{"formula": "NaAlSi", "sg": "P4/nmm", "case": "-1% (110) biaxial strain", "xc": "DFT (PBE)", "D(E) averaged from about 0.2 eV below to about 0.2 eV above E_F [states/eV per atom]": 0.136, "energy relative to the unstrained structure [meV/atom]": 1.122, "half-trace of the in-plane stress tensor (compression negative) [GPa]": -0.730}
{"formula": "t-hafnium oxide", "xc": "DFT (PBE)", "remark": "doubtful", "lowest optical-branch frequency at the BZ center (negative for an imaginary mode) [cm⁻¹]": 41.60, "double refraction (n_e − n_o)": -0.119}
{"formula": "ZrSn3S8", "sg": "R-3m", "xc": "DFT (PBE)", "cell length a [Å]": 7.465, "lattice parameter c [Å]": 18.24, "crystal density [g/cm^3]": 3.984, "average distance from each atom to its closest neighbor [Å]": 2.599, "shortest S–X distance (X in the first shell) [Å]": 2.597, "maximum first-shell bond length around sulfur [Å]": 2.606}
{"formula": "In3AlN4", "sg": "Pm", "case": "under uniaxial strain of -1.5% in the [010] direction", "xc": "PET-MAD-S 1.6 (machine-learned potential)", "energy relative to the unstrained structure [meV/atom]": 1.976, "tension-positive uniaxial stress [GPa]": -2.964}
{"formula": "BaO6BrCl", "sg": "Cc", "xc": "MACE-MPA-0+D3(BJ) (machine-learned potential)", "remark": "without LO-TO splitting", "highest phonon wavenumber at q = 0 (without LO–TO splitting) [cm⁻¹]": 914}
{"formula": "Ta3VSe10", "sg": "Amm2", "case": "under an applied pressure of 1 GPa", "xc": "r2SCAN meta-GGA", "maximum first-shell bond length around selenium [Å]": 2.604, "relative change in volume ΔV/V_0 [%]": -3.091}
{"formula": "TiVN2", "sg": "Pmm2", "case": "+2% (010) biaxial strain", "xc": "LAK", "volume [Å³ per atom]": 9.7}
{"formula": "As2Sn2O7", "sg": "Fd-3m", "xc": "MACE-MPA-0 (machine-learned potential)", "incompressibility [GPa]": 153}
{"formula": "Al4PSb3", "sg": "Pmm2", "xc": "DFT-LDA", "remark": "doubtful: it includes the strain energy of another functional's geometry", "formation enthalpy [eV/atom]": -0.24}
{"formula": "Pb2ZrHfO6", "sg": "R3m", "xc": "DFT (PBE)", "formation enthalpy [eV/atom]": -2.53}
{"formula": "NiCo2Se4", "sg": "Fd-3m", "xc": "DFT (PBE)", "remark": "doubtful: it includes the strain energy of another functional's geometry", "formation enthalpy [eV/atom]": -0.33}
{"formula": "PZT 50/50 (Pb2ZrTiO6)", "sg": "P4mm", "case": "-2% (001) biaxial strain", "xc": "DFT (PBE)", "calculated band-gap energy [eV]": 2.46}